ramsdellite TiO2 in Pnma, at 20 GPa; HSE; D_calc 5.116 g/cm³; mean distance to the closest neighbouring atom 1.920 Å; smallest first-neighbour distance of titanium 1.912 Å; distance from Ti to its farthest first-shell neighbor 2.048 Å; volume change -23.91 % [experimental value: TiO2 (TiO2-R (ramsdellite), Pnma) at ambient pressure: density 3.87 g/cm³]
trigonal Ag2CaBaAs2 in P-3m1; LDA+SOC; elastic tensor component C44 34.35 GPa; isotropic Poisson ratio (VRH) 0.261; longitudinal wave velocity of the polycrystalline aggregate 4.143 km s⁻¹; speed of sound (shear waves, polycrystal) 2.357 km s⁻¹; Debye temperature from elastic wave velocities 274.3 K
tetragonal Ru4WSc3 in P4/mmm; GGA-PBEsol; near-Fermi-level density of states (DOS, window half-width ≈ 0.2 eV) 0.451 states/eV per atom; Hill shear modulus 84.24 GPa; polycrystalline Young's modulus (Hill) 219.1 GPa; elastic tensor component C11 319.5 GPa; elastic tensor component C12 129.6 GPa; elastic tensor component C13 111.8 GPa
monoclinic AlIn4Sb2P3 in Cm; r²SCAN+D3(BJ); hole conductivity effective mass (directional harmonic mean) 0.157 mₑ; In4AlSb5–In4AlP5 mixing energy (Imm2 endmembers as reference) 34.36 meV/atom
monoclinic Cu2AgFrSe2 in C2/m; r²SCAN+D3(BJ); electron effective mass 0.47 mₑ
In2Al4N3P3 in P3m1; MACE-MPA-0 (machine-learned potential); lowest zone-center optical phonon frequency (negative if imaginary) 49.57 cm⁻¹
orthorhombic VLuO4 in Cmcm; optB86b-vdW (remark: doubtful: it includes the strain energy of another functional's geometry); heat of formation -3.1 eV/atom
orthorhombic NbW4C5 in Amm2; r²SCAN; heat of formation -0.2 eV/atom